At the detailed balance with unit sticking on rev-vdW-DF2 level, SiHBr₃ surface species on a Mo₃Si(110) slab with silicon termination (remark: this method missed its lab check on binding energies; some starts fell apart, so it may be short-lived) shows a log10 k_des (s⁻¹) at 200 °C of 10.9, a log10 k_des (s⁻¹) at 300 °C of 11.8 and a log10 k_des (s⁻¹) at 400 °C of 12.4.
According to r2SCAN-D4//ωB97X-D3(BJ), the gas-phase dissociative ionization e⁻ + Ru(CO)3(tBu-dad) → Ru(CO)2(tBu-dad) + CO⁺ + 2 e⁻ (tBu-dad: 1,4-di-tert-butyl-1,4-diazabutadiene) (remark: not checked against measurements; a ground state's spin is unsure) has a 0 K thermochemical threshold energy of 15.66 eV.
According to ωB97M-V/SMD//B3LYP-D4, the second transition state in the aqueous cleavage of the Si-O bond of Si(CH3)3-OSi(OH)3 (a cluster model of a silylated oxide or low-k film) by water (helped by ethylenediamine) (3 further explicit waters, etchant at 1 mol/L, associative path; at this point: Si-O breaks) has a WBI of the Si–O bond to the leaving group of 0.21, an IAO net charge q(Si) of the central atom of 1.52 e and a net atomic charge of the leaving O from IAO population analysis of -1.06 e.
At the r2SCAN-D4/SMD//B3LYP-D4 level, the aqueous oxidation of the Ga-As bond of Ga(OH)2(H2O)-AsH2 (a cluster model of GaAs) by HO2⁻ (3 further explicit waters, etchant at 1 mol/L, multistep oxidation) (remark: this method missed its lab check; leaves out a competing branch in which the oxidant splits; B3LYP-D4 and ωB97M-V disagree, so the saddle may be misplaced; the metal has fewer neighbors than in many solids, so may react far more easily than its film; the metal may hold too few waters; ωB97M-V's barriers on metals are below measured ones) shows an activation free energy at 25 °C (largest rise from the reactants or any earlier minimum) of 51.0 kJ/mol and a log10 of the per-bond transition state theory rate in s⁻¹ at 25 °C in 1 M etchant of 3.9.
According to DD-PBE0 on HSE06 geometries, In on Al's site in alpha-Al2O3 (R-3c) (charge +1, spin 1/2, about C1 symmetry, nucleus: Al with 6 O at 1.85 to 1.97 Å, 3.23 Å from the atom with the most spin) has a quadrupole coupling constant C_Q(²⁷Al) of -2.35 MHz and an atomic spin population (Voronoi partitioning) of -0.003 electrons.
At the ωB97M-V/SMD//B3LYP-D4 level, the second transition state in the aqueous cleavage of the In-N bond of [In(OH)3-NH2]⁻ (a cluster model of InN in an alkali) by H3PO4 (3 further explicit waters, etchant at 1 mol/L, a path on which the metal first binds the new group; at this point: In-N breaks) shows a WBI of the In–N bond to the leaving group of 0.09, an IAO net charge q(In) of the central atom of 1.56 e and a net atomic charge of the leaving N from IAO population analysis of -0.84 e.
According to scalar-relativistic MP2, an isolated pair of neutral Cr and Rb atoms (lowest electronic state found, head-on collision, by centre-of-mass energy) (remark: not checked against measurements) has a r_min at 3 eV of 1.992 Å, a r_min at 10 eV of 1.638 Å, a r_min at 30 eV of 1.339 Å, a r_min at 300 eV of 0.807 Å, a r_min at 1000 eV of 0.570 Å and a r_min at 3000 eV of 0.393 Å.
At the HSE06 level, Co adsorbed on free-standing single-layer 2H-MoTe₂ (remark: the same atoms are lower as another defect; the spin is unsure; may be a broken-symmetry spin state; such sites, shapes and spins missed their lab check) shows a total spin moment, charge state 0 of 3 Bohr magnetons and a total spin moment, charge state -1 of 4 Bohr magnetons.